compound; space group; case; experimental value; theory; remark; result
orthorhombic titanium oxide TiO2; Pnma; +0.75% shear strain between [100] and [001]; unstrained TiO2 (anatase, I41/amd): band gap 3.23 eV; GFN1-xTB (tight binding); doubtful: it relaxed to a cell whose proportions differ from the given one's by over 8%; calculated band gap 2.1 eV
BaLaFe2O5; Pmma; -; -; PBE+U; -; volume 14 Å³/atom
γ-ZrH; -; -; -; PBEsol; -; "density of states within about 0.2 eV of the Fermi level 0.529 states/eV per atom; mean Fermi velocity 3.635 10⁵ m/s"
tetragonal strontium iron tin oxide SrFe2SnO6; P4/mmm; at 1.5 GPa; -; SevenNet-l3i5 (machine-learned potential); -; volume 12 Å³/atom
ScGa2AlO6; R3; -; -; MACE-MPA-0 (machine-learned potential); -; formation energy -2.7 eV/atom
MgSnCSe; R3m; -2.4% uniaxial strain along [11-20]; -; LDA; -; volume 21 Å³/atom
PbSnO2; -; sheet, +1% biaxial strain in its plane; -; LDA (VWN); -; calculated band gap 2.3 eV
monoclinic hafnium platinum selenide HfPtSe4; P2/m; -3% biaxial strain in the (100) plane; -; rev-vdW-DF2; -; volume 23 Å³/atom